PET-OMat-S (machine-learned potential) gives Al3 As1 N1 P1 in Imm2, orthorhombic a bulk elastic modulus of 95 GPa.
rev-vdW-DF2 gives Ca3 S8 Si1 Sr3 in R-3m, rhombohedral a me* of 0.36 m_0.
DFT-PBEsol gives Hf2 N2 Ti1 Zr1 in Amm2, orthorhombic an average volume per atom of 14.5 A^3/atom.
SevenNet-0 (machine-learned potential) gives As1 Pd1 Sb1 in Pmn21, orthorhombic (biaxially strained by +1.6% in the (001) plane) (remark: doubtful: it relaxed to a cell whose proportions differ from the given one's by over 8%; without LO-TO splitting) a top zone-centre optical mode of 183 cm^-1.
SevenNet-0 (machine-learned potential) gives BaZrSb2O8 in P-3m1 an average volume per atom of 18.8 A^3/atom.
DFT-PBEsol predicts that Br1 H1 Tl1 in Immm, orthorhombic has a softest optical mode frequency at q = 0 (negative if unstable) of 18.69 cm^-1, an average ε∞ of 4.055 and a static refractive index n(0) averaged over directions of 2.014.
rev-vdW-DF2 predicts that wurtzite-derived Mg2SbN3 in Cmc21 has an average volume per atom of 14.2 A^3/atom.
DFT-PBEsol predicts that TaMoRu4Rh2 in P4/mmm has a mean density of states in a window of roughly ±0.2 eV centred on EF of 0.868 states/eV per atom, a shear modulus (VRH average) of 166.9 GPa, a polycrystalline Young's modulus (Hill) of 424.2 GPa, a c11 of 560.1 GPa, a c12 of 128.8 GPa and a c13 of 239.4 GPa.
DFT-PBEsol gives SrCaO2 in I41/amd a bulk elastic modulus of 103 GPa.
WC predicts that CdB2ZrS3O3 in P1 has an average volume per atom of 16.4 A^3/atom.
GFN1-xTB (tight binding) gives BeTe in P42/mnm an average volume per atom of 22.6 A^3/atom.
DFT-PBEsol predicts that Mg3 S5 Se1 Zn3 in P3m1, trigonal has a softest optical mode frequency at q = 0 (negative if unstable) of 32.50 cm^-1, an average ε∞ of 5.255, an average lattice thermal conductivity at 300 K of 10.34 W/(m K), a lattice thermal conductivity perpendicular to the c axis at 300 K of 12.60 W/(m K), an orientation-averaged phonon thermal conductivity at 300 K for isotopically pure material of 10.73 W/(m K) and a static refractive index n(0) averaged over directions of 2.292.
optB88-vdW predicts that Hf1 N2 Nb1 in P-3m1, trigonal has a mean density of states in a window of roughly ±0.2 eV centred on EF of 0.297 states/eV per atom.
r²SCAN+SOC predicts that Ag2 Ca1 Se2 in P-3m1, trigonal has a ΔHf of -0.99 eV per atom.
PBEsol+SOC predicts that C2 N2 S2 Zn1 in C2/m, monoclinic has a theoretical Eg^dir of 3.366 eV.
SevenNet-l3i5 (machine-learned potential) predicts that tau-MnAl in P4/mmm (-0.8% biaxial strain in the (110) plane) has a softest optical mode frequency at q = 0 (negative if unstable) of 268.6 cm^-1.
DFT-HSE06 predicts that Pb4 Se3 Te1 in Cmmm, orthorhombic has a ΔHf of -0.56 eV per atom.
rev-vdW-DF2 predicts that Au2 Br3 Cl1 in Pm, monoclinic has a mean density of states in a window of roughly ±0.2 eV centred on EF of 0.723 states/eV per atom.
DFT-r2SCAN predicts that Ca2 N3 V1 in C2/c, monoclinic (with the lattice vectors of Ca2NbN3) has a theoretical Eg^dir of 1.001 eV.
MACE-MPA-0 (machine-learned potential) predicts that Cu1 Ge2 Ru1 Sr1 in I-4m2, tetragonal (remark: without LO-TO splitting) has a top zone-centre optical mode of 208 cm^-1.
Stillinger-Weber (force field) gives Cd3 Hg2 S1 Se4 in R3m, rhombohedral a softest optical mode frequency at q = 0 (negative if unstable) of 33.76 cm^-1.
DFT (LDA) predicts that Ag2 Ca1 S2 in P-3m1, trigonal has a bulk elastic modulus of 80 GPa.
DFT-r2SCAN gives BeSiP2 in I-42d (remark: without LO-TO splitting) a top zone-centre optical mode of 595 cm^-1.
MACE-MPA-0 (machine-learned potential) gives Li2 Sb1 Tl1 in Fm-3m, cubic an average volume per atom of 22.3 A^3/atom.